crystal; symmetry; theory; result
InGa3P2Sb2; No. 42; GGA-PBEsol; mean distance from In to its 4 nearest neighbours 2.665 Å
InGaAl2PAs3; No. 38; GGA-PBEsol; mean distance from In to its 4 nearest neighbours 2.570 Å
InSbGaAl2As5; No. 8; GGA-PBEsol; "mean distance from In to its 4 nearest neighbours 2.656 Å; mean distance from Sb to its 4 nearest neighbours 2.753 Å"
InAlO3; No. 8; GGA-PBEsol; mean distance from In to its 4 nearest neighbours 2.117 Å
AlIn3P2Sb2; No. 8; GGA-PBE; "mean distance from In to its 4 nearest neighbours 2.703 Å; mean distance from Al to its 4 nearest neighbours 2.617 Å"
InGa2AlP3Sb; No. 6; GGA-PBEsol; "mean distance from In to its 4 nearest neighbours 2.593 Å; mean distance from Ga to its 4 nearest neighbours 2.465 Å"
ScIn2AlO6; No. 8; DFT-LDA; mean distance from In to its 4 nearest neighbours 2.080 Å
InGa2Al2Sb5; No. 8; GGA-PBE; "mean distance from In to its 4 nearest neighbours 2.841 Å; mean distance from Ga to its 4 nearest neighbours 2.702 Å"
AlIn3PAs3; No. 6; GGA-PBE; "mean distance from In to its 4 nearest neighbours 2.644 Å; mean distance from Al to its 4 nearest neighbours 2.483 Å"
ordered Al0.5In0.5N; No. 8; GGA-PBEsol; mean distance from In to its 4 nearest neighbours 2.157 Å
In2AlBP4; No. 8; GGA-PBEsol; mean distance from In to its 4 nearest neighbours 2.502 Å
Y3InGa3AlN8; Pm; GGA-PBE; "mean distance from In to its 4 nearest neighbours 2.157 Å; mean distance from Y to its 4 nearest neighbours 2.234 Å"
In2GaP3; No. 36; GGA-PBE; mean distance from In to its 4 nearest neighbours 2.576 Å
In2GaAlO6; No. 8; GGA-PBE; mean distance from In to its 4 nearest neighbours 2.109 Å
InGa5Al2P6Sb2; No. 42; r²SCAN; mean distance from In to its 4 nearest neighbours 2.545 Å
ScInGa2Al4P8; Pm; r²SCAN; "mean distance from In to its 4 nearest neighbours 2.530 Å; mean distance from Sc to its 4 nearest neighbours 2.553 Å"